crystal; system; method; remark; result
amorphous Ga-Zn mixed oxide with a molar Ga-to-Zn ratio of 1:2; "O atom (bonded to 2 Ga and 1 Zn; 2.29 Å from the defect) at an O vacancy (charge +2; the missing O was bonded to 3 Zn; nearest metals Zn at 1.8 Å, Zn at 1.9 Å, Ga at 3.0 Å, Ga at 3.1 Å and Ga at 3.2 Å)"; HSE06 on r2SCAN geometries; "such values missed their lab check; a learned potential made the glass; includes a lasting rearrangement of the glass"; quadrupole coupling C_Q of ¹⁷O 5.03 MHz
amorphous In-Ga-Zn oxide (In:Ga:Zn = 2:1:2); O atom (bonded to 1 In, 1 Ga and 2 Zn at 1.88 to 2.22 Å), defect-free, quenched sample 6; r2SCAN meta-GGA; "such values missed their lab check; a learned potential made the glass"; "quadrupole coupling C_Q of ¹⁷O -0.98 MHz; field-gradient asymmetry η 0.71"
amorphous In-Zn oxide (In:Zn = 1:5); "O atom (bonded to 4 Zn; 3.48 Å from the defect) at an O vacancy (charge 0; the missing O was bonded to 4 Zn; nearest metals Zn at 1.6 Å, Zn at 1.8 Å, Zn at 1.8 Å, Zn at 2.2 Å and Zn at 2.7 Å)"; r2SCAN meta-GGA; "such values missed their lab check; a learned potential made the glass; it may ionize in a larger cell"; "quadrupole coupling C_Q of ¹⁷O 2.83 MHz; field-gradient asymmetry η 0.78"
amorphous In-Ga-Zn-O (In:Ga:Zn = 10:1:1); "O atom (neighbours Zn at 1.92 Å (which has 4 O), In at 2.05 Å (5 O), In at 2.15 Å (6 O); 3.11 Å from the defect) at an O vacancy holding two H (charge 0; as two H on metals; the missing O was bonded to 2 Ga and 1 Zn; nearest metals Ga at 1.6 Å, Ga at 2.1 Å, Zn at 2.1 Å, Ga at 3.2 Å and In at 3.5 Å)"; LAK on r2SCAN geometries; "such values missed their lab check; a learned potential made the glass; includes a lasting rearrangement of the glass; the sign means little, as η is near 1"; "quadrupole coupling C_Q of ¹⁷O -4.37 MHz; field-gradient asymmetry η 0.89"
a-InGaZnO4; "O atom (bonded to 2 Ga and 1 Zn; 2.58 Å from the defect) at an O vacancy (charge +2; the missing O was bonded to 1 In, 1 Ga and 2 Zn; nearest metals Zn at 2.2 Å, Zn at 2.4 Å, Ga at 2.5 Å, In at 2.6 Å and Ga at 3.5 Å)"; r2SCAN meta-GGA; "such values missed their lab check; a learned potential made the glass"; "quadrupole coupling C_Q of ¹⁷O 3.88 MHz; field-gradient asymmetry η 0.59"
amorphous In-Ga-Zn-O (In:Ga:Zn = 3:2:1); "O atom (bonded to 2 Ga and 1 Zn; 3.59 Å from the defect) at interstitial H (charge -1; as a hydroxyl; nearest metals In at 2.5 Å, In at 2.6 Å, Ga at 2.6 Å, In at 2.6 Å and In at 2.8 Å)"; LAK on r2SCAN geometries; "such values missed their lab check; a learned potential made the glass; it may ionize in a larger cell; metals trap two of the electrons, and in HSE06 such forms are almost never as stable as charge +1"; quadrupole coupling C_Q of ¹⁷O 5.04 MHz
amorphous In-Ga mixed oxide with a molar In-to-Ga ratio of 1:2; "O atom (neighbours Ga at 1.83 Å (which has 4 O), Ga at 1.85 Å (4 O), In at 2.53 Å (6 O); 2.79 Å from the defect) at an O vacancy (charge +2; the missing O was bonded to 1 In and 3 Ga; nearest metals Ga at 1.8 Å, Ga at 2.3 Å, In at 2.8 Å, Ga at 3.2 Å and Ga at 3.5 Å)"; HSE06 on r2SCAN geometries; "such values missed their lab check; a learned potential made the glass"; "quadrupole coupling C_Q of ¹⁷O 5.22 MHz; field-gradient asymmetry η 0.40"
amorphous In-Ga-Zn oxide (In:Ga:Zn = 1:4:1); "O atom (bonded to 1 In, 1 Ga and 1 Zn; 3.69 Å from the defect) at interstitial H (charge +1; as a hydroxyl; nearest metals Ga at 2.3 Å, In at 2.5 Å, In at 2.5 Å, Ga at 2.6 Å and Ga at 2.8 Å)"; r2SCAN meta-GGA; "such values missed their lab check; a learned potential made the glass"; "quadrupole coupling C_Q of ¹⁷O 4.79 MHz; field-gradient asymmetry η 0.89"
amorphous In-Ga-Zn-O (In:Ga:Zn = 1:2:1); O atom (bonded to 1 In, 2 Ga and 1 Zn at 1.90 to 2.39 Å), defect-free, melt-quenched sample 6; r2SCAN meta-GGA; "such values missed their lab check; a learned potential made the glass"; "quadrupole coupling C_Q of ¹⁷O 2.50 MHz; field-gradient asymmetry η 0.67"
amorphous In-Ga mixed oxide with a molar In-to-Ga ratio of 1:1; "O atom (bonded to 1 In and 2 Ga; 3.92 Å from the defect) at an O vacancy (charge +2; the missing O was bonded to 1 In and 2 Ga; nearest metals Ga at 1.7 Å, Ga at 1.8 Å, In at 2.1 Å, Ga at 2.9 Å and Ga at 3.2 Å)"; r2SCAN meta-GGA; "such values missed their lab check; a learned potential made the glass; includes a lasting rearrangement of the glass"; "quadrupole coupling C_Q of ¹⁷O 5.49 MHz; field-gradient asymmetry η 0.38"
amorphous Ga-Zn mixed oxide with a molar Ga-to-Zn ratio of 1:1; "O atom (bonded to 2 Ga and 1 Zn; 2.96 Å from the defect) at an O vacancy holding two H (charge 0; as two H on metals; the missing O was bonded to 2 Ga and 1 Zn; nearest metals Ga at 1.8 Å, Zn at 2.0 Å, Zn at 3.0 Å, Zn at 3.1 Å and Ga at 3.2 Å)"; LAK on r2SCAN geometries; "such values missed their lab check; a learned potential made the glass; includes a lasting rearrangement of the glass; the sign means little, as η is near 1"; quadrupole coupling C_Q of ¹⁷O 3.71 MHz
amorphous Ga-Zn mixed oxide with a molar Ga-to-Zn ratio of 2:1; "O atom (bonded to 2 Ga and 1 Zn; 3.32 Å from the defect) at interstitial H (charge +1; as a hydroxyl; nearest metals Ga at 2.5 Å, Zn at 2.6 Å, Ga at 3.2 Å, Zn at 3.3 Å and Ga at 3.3 Å)"; r2SCAN meta-GGA; "such values missed their lab check; a learned potential made the glass; includes a lasting rearrangement of the glass"; "quadrupole coupling C_Q of ¹⁷O 4.11 MHz; field-gradient asymmetry η 0.45"
amorphous In-Ga oxide (In:Ga = 2:1); "O atom (bonded to 1 In and 2 Ga; 2.71 Å from the defect) at an O vacancy holding one H (charge -1; as H on metal; the missing O was bonded to 1 In and 2 Ga; nearest metals Ga at 1.7 Å, Ga at 1.9 Å, In at 1.9 Å, In at 3.2 Å and In at 3.3 Å)"; HSE06 on r2SCAN geometries; "such values missed their lab check; a learned potential made the glass; it may ionize in a larger cell; metals trap two of the electrons, and in HSE06 such forms are almost never as stable as charge +1"; quadrupole coupling C_Q of ¹⁷O 5.77 MHz
amorphous Ga-Zn mixed oxide with a molar Ga-to-Zn ratio of 5:1; "O atom (bonded to 3 Ga; 3.74 Å from the defect) at an O vacancy (charge +2; the missing O was bonded to 3 Ga; nearest metals Ga at 1.9 Å, Ga at 2.2 Å, Ga at 2.3 Å, Ga at 3.0 Å and Ga at 3.5 Å)"; r2SCAN meta-GGA; "such values missed their lab check; a learned potential made the glass"; "quadrupole coupling C_Q of ¹⁷O 3.56 MHz; field-gradient asymmetry η 0.38"
amorphous In-Ga-Zn oxide (In:Ga:Zn = 2:3:1); "O atom (bonded to 2 In and 2 Ga; 3.19 Å from the defect) at an O vacancy (charge +2; the missing O was bonded to 2 In and 1 Ga; nearest metals In at 2.1 Å, In at 2.4 Å, Ga at 2.8 Å, Ga at 3.1 Å and Zn at 3.3 Å)"; r2SCAN meta-GGA; "such values missed their lab check; a learned potential made the glass; includes a lasting rearrangement of the glass"; "quadrupole coupling C_Q of ¹⁷O 4.06 MHz; field-gradient asymmetry η 0.68"
amorphous In-Zn mixed oxide with a molar In-to-Zn ratio of 1:3; "O atom (bonded to 2 In and 3 Zn; to 2 In and 2 Zn without the defect; 2.80 Å from the defect) at interstitial H (charge -1; as a hydroxyl; nearest metals In at 2.4 Å, In at 2.5 Å, Zn at 2.6 Å, Zn at 2.8 Å and In at 3.0 Å)"; LAK on r2SCAN geometries; "such values missed their lab check; a learned potential made the glass; it may ionize in a larger cell; metals trap two of the electrons, and in HSE06 such forms are almost never as stable as charge +1"; quadrupole coupling C_Q of ¹⁷O 2.69 MHz
amorphous In-Ga-Zn oxide (In:Ga:Zn = 5:1:3); "O atom (bonded to 3 In and 1 Zn; 3.09 Å from the defect) at an O vacancy (charge 0; the missing O was bonded to 3 In and 1 Zn; nearest metals Zn at 1.7 Å, In at 2.0 Å, In at 2.2 Å, In at 2.8 Å and Zn at 3.0 Å)"; LAK on r2SCAN geometries; "such values missed their lab check; a learned potential made the glass; it may ionize in a larger cell"; quadrupole coupling C_Q of ¹⁷O 2.17 MHz
amorphous In-Ga oxide (In:Ga = 1:5); "O atom (bonded to 1 In and 2 Ga; 3.41 Å from the defect) at an O vacancy (charge 0; the missing O was bonded to 1 In and 2 Ga; nearest metals Ga at 1.5 Å, Ga at 1.7 Å, In at 2.2 Å, Ga at 3.5 Å and Ga at 3.6 Å)"; r2SCAN meta-GGA; "such values missed their lab check; a learned potential made the glass"; "quadrupole coupling C_Q of ¹⁷O 4.28 MHz; field-gradient asymmetry η 0.87"
amorphous In-Ga-Zn oxide (In:Ga:Zn = 1:1:4); "O atom (bonded to 2 In, 1 Ga and 1 Zn; 3.96 Å from the defect) at an O vacancy holding one H (charge -1; as H on metal; the missing O was bonded to 1 In and 2 Zn; nearest metals Zn at 1.6 Å, Zn at 1.8 Å, In at 1.8 Å, In at 2.8 Å and Zn at 2.8 Å)"; HSE06 on r2SCAN geometries; "such values missed their lab check; a learned potential made the glass; metals trap two of the electrons, and in HSE06 such forms are almost never as stable as charge +1"; quadrupole coupling C_Q of ¹⁷O -2.36 MHz
amorphous In-Ga-Zn-O (In:Ga:Zn = 3:1:1); O atom (bonded to 2 In, 1 Ga and 1 Zn at 1.99 to 2.50 Å), defect-free, melt-quenched sample 6; r2SCAN meta-GGA; "such values missed their lab check; a learned potential made the glass"; "quadrupole coupling C_Q of ¹⁷O -2.19 MHz; field-gradient asymmetry η 0.64"
amorphous In-Ga-Zn-O (In:Ga:Zn = 1:3:2); "O atom (bonded to 2 In, 1 Ga and 1 Zn; 4.00 Å from the defect) at interstitial H (charge -1; as a hydroxyl; nearest metals Ga at 2.4 Å, Ga at 2.7 Å, Ga at 2.7 Å, Zn at 2.7 Å and Zn at 2.7 Å)"; r2SCAN meta-GGA; "such values missed their lab check; a learned potential made the glass; metals trap two of the electrons, and in HSE06 such forms are almost never as stable as charge +1; includes a lasting rearrangement of the glass"; "quadrupole coupling C_Q of ¹⁷O -2.80 MHz; field-gradient asymmetry η 0.63"
amorphous Ga2O3; O atom (bonded to 3 Ga at 1.78 to 2.01 Å), defect-free, quenched sample 5; r2SCAN meta-GGA; "such values missed their lab check; a learned potential made the glass"; "quadrupole coupling C_Q of ¹⁷O -4.82 MHz; field-gradient asymmetry η 0.83"
amorphous In-Ga mixed oxide with a molar In-to-Ga ratio of 3:1; O atom (bonded to 3 In at 2.04 to 2.15 Å) (the lower in coupling of 2 such), defect-free, melt-quenched sample 6; HSE06 on r2SCAN geometries; "such values missed their lab check; a learned potential made the glass; the sign means little, as η is near 1"; quadrupole coupling C_Q of ¹⁷O -5.09 MHz
amorphous In-Ga-Zn oxide (In:Ga:Zn = 1:3:6); "O atom (bonded to 3 In; to 3 In and 1 Zn without the defect; 3.19 Å from the defect) at interstitial H (charge +1; as a hydroxyl; nearest metals Zn at 2.3 Å, Zn at 2.4 Å, Zn at 2.5 Å, Zn at 2.6 Å and In at 2.8 Å)"; LAK on r2SCAN geometries; "such values missed their lab check; a learned potential made the glass; includes a lasting rearrangement of the glass"; quadrupole coupling C_Q of ¹⁷O 4.14 MHz